Simulation summary

NbWCo4 (F-43m) (+3% uniaxial strain along [001]) was studied in PBEsol (remark: doubtful), where its largest spin moment on one atom equals 0.219 μB.

An atomically thin sheet of MoS2 (molybdenum disulfide) (biaxial strain ε_∥ = +1%) was studied in HSE06, where its computed smallest direct gap equals 2.169 eV.

Within PET-OMat-S (machine-learned potential), LaIn2N3 (lanthanum indium nitride) (P-3m1) (using the LaSc2N3 cell parameters) is found to have a shear modulus (Hill average) of 78.49 GPa, a Young's modulus (Hill average) of 206.2 GPa, an elastic constant C11 of 294.5 GPa, an elastic constant C12 of 134.8 GPa, an elastic constant C13 of 116.6 GPa and an elastic constant C33 of 331.3 GPa.

Li2Be2CS (P4mm) was studied in SevenNet-0 (machine-learned potential), where its volume equals 10 Å³ per atom.

LiBiO3 (lithium bismuthate) (P2_1/c) (using the LiNbO3 cell parameters) was studied in PBEsol (remark: without LO-TO splitting), where its highest zone-center phonon equals 747 cm⁻¹.

Ir4SiGe3 (Pm) was studied in PET-OMat-S (machine-learned potential), where its shear modulus (Hill average) equals 73.35 GPa, its Young's modulus (Hill average) equals 194.0 GPa, its Poisson's ratio (Hill average) equals 0.323, its longitudinal speed of sound in a polycrystal equals 4.566 km/s, its transverse speed of sound in a polycrystal equals 2.336 km/s and its elastic Debye temperature equals 311.4 K.

intermetallic Li3Ti3Co6Pd (P6_3/mmc) was studied in PBE, where its formation energy equals -0.1 eV per atom.

Within GFN1-xTB (tight binding), Ti3CN2 (P-3m1) (remark: without LO-TO splitting) is found to have a highest zone-center phonon of 500 cm⁻¹.

Within LAK, Sr2FeBiO6 (strontium iron bismuth oxide) (P4/mmm) is found to have a density of states within about 0.2 eV of the Fermi level of 0.082 states/eV per atom, a spin polarisation near the Fermi level of 45.18 % and a largest spin moment on one atom of 3.995 μB.

Within CHGNet 0.3.0 (machine-learned potential), Nb3Sb (niobium antimonide) (Pm-3n) (-3.6% biaxial strain in (001), no Poisson relaxation) is found to have a lowest optical phonon at the zone centre (negative if imaginary) of 88.73 cm⁻¹.

Within LDA, rutile niobium dioxide (P4_2/mnm) is found to have a density of states within about 0.2 eV of the Fermi level of 0.496 states/eV per atom.

Within HSE06, LaScSb2O6 (R3m) is found to have a computed band gap of 4.6 eV.

Within revTPSS, ScGaN2 (scandium gallium nitride) (Cm) (remark: doubtful: it includes the strain energy of another functional's geometry) is found to have a formation energy of -1.0 eV per atom.

Within GFN1-xTB (tight binding), Mo4S5Se3 (P3m1) (+1.2% biaxial strain in the (0001) plane) (remark: doubtful: it relaxed to a cell whose proportions differ from the given one's by over 8%) is found to have a volume of 19 Å³ per atom.

Within PBEsol, Pb3CdSnS5 (lead cadmium tin sulfide) (I4mm) is found to have a volume of 24 Å³ per atom.

Within PBE, Ga3N2P (P3m1) ((0001) in-plane biaxial strain of -1%) is found to have a computed band gap of 0.0 eV.